DFT results

When a Zn atom (bonded to 5 O; 3.82 Å from the defect) at an O vacancy (charge 0; the missing O was bonded to 2 In and 2 Zn; nearest metals In at 1.5 Å, Zn at 1.9 Å, Zn at 2.4 Å, In at 2.5 Å and Zn at 2.9 Å) in amorphous In-Zn-O with In:Zn = 1:2 is calculated with LAK on r²SCAN geometries (remark: such values missed their lab check; a learned potential made the glass; includes a lasting rearrangement of the glass), the quadrupole coupling C_Q of ⁶⁷Zn is 8.6 MHz.
When the band of the bend of SiH bonded to three Si (mixed with the bend of SiH bonded to Ge and two Si; one mode per cell) beside the reacting site before the step SiH2Cl2(g) → SiHCl2* + H* (at two bonded surface atoms (bare Ge and bare Ge)) on Si(110) slab with H atoms on the remaining surface sites (supercell cross-section 1.3 nm²) is calculated with PBEsol (remark: not checked against measurements), the infrared intensity (per cell, field normal to the surface) is 0.0 km/mol.